Q: What does HSE06 give for Sc3SnP2 in P6_3/mmc?
A: The formation energy is -1.39 eV per atom.

Q: What does PBEsol give for Ti3TaIn2C2 in P3m1?
A: The formation energy is -0.71 eV per atom.